1. KBrI6 in R-3m: DFT-PBEsol E$_f$ -0.65 eV atom⁻¹